DFT results

We ran PBEsol on a (100)-oriented surface of SmSF in P4/nmm (3.9 Å thick film) and found that its DOS within ~0.2 eV of E$_{F}$ is 2.547 states/eV per atom, its degree of spin polarisation around E$_{F}$ is 100 % and its largest local spin magnetic moment μ$_{spin}$ is 5.109 μB.
When a (100) film of yttrium gallium silicide (Y$_{2}$GaSi$_{2}$) (thickness ≈ 8 Å, indices referred to the ordered cell, Lu substituted for the outermost Y) is calculated with PBEsol, the DOS within ~0.2 eV of E$_{F}$ is 0.555 states/eV per atom.
When NbTi$_{2}$CN$_{2}$ in I4/mmm is calculated with HSE12, the DOS within ~0.2 eV of E$_{F}$ is 0.255 states/eV per atom.
We ran PBEsol on the Ir-Cu compound IrCu in C2/m and found that its DOS within ~0.2 eV of E$_{F}$ is 1.083 states/eV per atom, its G$_{H}$ is 95.96 GPa, its modulus of elasticity (Hill average) is 255.8 GPa, its Poisson's ratio (Voigt–Reuss–Hill average) is 0.333, its polycrystalline longitudinal sound velocity is 4.834 km/s and its S-wave velocity of the polycrystalline material is 2.418 km/s.
We ran r2SCAN on a (010)-oriented surface of tantalum niobium carbide (Ta$_{3}$Nb$_{2}$C$_{5}$) in Immm (4.4 Å thick film) and found that its DOS within ~0.2 eV of E$_{F}$ is 0.327 states/eV per atom.
We ran HSE06 on a (100)-oriented surface of Sr-Zn-In-Ga compound SrZn$_{2}$InGa in I4mm (8.8 Å thick film) and found that its DOS within ~0.2 eV of E$_{F}$ is 0.378 states/eV per atom.
When Ag4In in R-3m is calculated with mBEEF (remark: doubtful), the DOS within ~0.2 eV of E$_{F}$ is 0.318 states/eV per atom.
We ran r2SCAN on LaZrPd2Sb2 in P-3m1 and found that its DOS within ~0.2 eV of E$_{F}$ is 0.513 states/eV per atom.
When the (11-20) surface of CaPtAs in P-6m2 (6.3 Å film) is calculated with PBEsol, the DOS within ~0.2 eV of E$_{F}$ is 0.781 states/eV per atom.
When a (11$\bar{2}$0)-oriented surface of Pd-Ni compound PdNi$_{3}$ in R$\bar{3}$m (6.4 Å thick film) is calculated with HSE06, the DOS within ~0.2 eV of E$_{F}$ is 0.199 states/eV per atom, the degree of spin polarisation around E$_{F}$ is 28.10 % and the largest local spin magnetic moment μ$_{spin}$ is 1.220 μB.
We ran mTASK on a (001)-oriented surface of Sc$_{3}$Se$_{2}$S$_{2}$ in C2/m (19.1 Å thick film) and found that its DOS within ~0.2 eV of E$_{F}$ is 0.285 states/eV per atom.
We ran HSE06 on a (001)-oriented surface of yttrium copper phosphide (YCu$_{4}$P$_{2}$) in P4$_{2}$/mnm (7.5 Å thick film) and found that its DOS within ~0.2 eV of E$_{F}$ is 0.204 states/eV per atom.
We ran optB88-vdW on the Ba-Ca compound Ba$_{2}$Ca$_{7}$ in P$\bar{3}$1m and found that its DOS within ~0.2 eV of E$_{F}$ is 1.231 states/eV per atom.
We ran WC on Y3Zn2Ga in P4/mmm and found that its DOS within ~0.2 eV of E$_{F}$ is 0.889 states/eV per atom.
When the (001) surface of SrMg6La5 in Immm (8.4 Å film) is calculated with HSE06 (remark: doubtful), the DOS within ~0.2 eV of E$_{F}$ is 1.175 states/eV per atom.
We ran vdW-DF3-opt2 on a (100)-oriented surface of barium gold gallium germanide (BaAu$_{2}$GaGe) in P4/nmm (9.2 Å thick film) and found that its DOS within ~0.2 eV of E$_{F}$ is 0.585 states/eV per atom.
We ran r2SCAN on a (101)-oriented surface of Mg-Pt compound Mg$_{2}$Pt in I4/mcm (14.7 Å thick film) (remark: doubtful) and found that its DOS within ~0.2 eV of E$_{F}$ is 0.344 states/eV per atom.
We ran HSE06 on a (110)-oriented surface of Ca-Mg-Ag-Ga compound CaMgAgGa in F$\bar{4}$3m (9.8 Å thick film) (remark: doubtful) and found that its DOS within ~0.2 eV of E$_{F}$ is 0.308 states/eV per atom.
We ran r2SCAN on a (100)-oriented surface of titanium vanadium germanide (Ti$_{2}$VGe$_{2}$) in P4/mbm (13.1 Å thick film) and found that its DOS within ~0.2 eV of E$_{F}$ is 0.607 states/eV per atom, its degree of spin polarisation around E$_{F}$ is -35.56 % and its largest local spin magnetic moment μ$_{spin}$ is 2.169 μB.
We ran PBEsol on a (010)-oriented surface of Y-Pt-Ag compound YPtAg in Cmcm (14.3 Å thick film) and found that its DOS within ~0.2 eV of E$_{F}$ is 0.480 states/eV per atom.
We ran HSE06 on the (110) surface of Ti4NbRu5 in P4/mmm (8.7 Å film) and found that its DOS within ~0.2 eV of E$_{F}$ is 0.505 states/eV per atom.
We ran HSE12s on a (10$\bar{1}$0)-oriented surface of Mg-Sc-Ga compound MgScGa in P6$_{3}$/mmc (16.4 Å thick film) and found that its DOS within ~0.2 eV of E$_{F}$ is 0.586 states/eV per atom.
We ran HSE06 on a (001)-oriented surface of anticotunnite magnesium silicide (16.0 Å thick film) and found that its DOS within ~0.2 eV of E$_{F}$ is 0.110 states/eV per atom.
When Ag3Sn in I4/mmm is calculated with BLYP, the DOS within ~0.2 eV of E$_{F}$ is 0.304 states/eV per atom and the mean Fermi speed is 8.945 10⁵ m/s.